Computed values

formula & space group & case & method & calculated smallest valence-to-conduction band gap at the same k-point [eV] \\
\hline
BaHBrCl & Pm & biaxially strained by +1% in the (001) plane, cell otherwise fixed & mTASK & 7.994 \\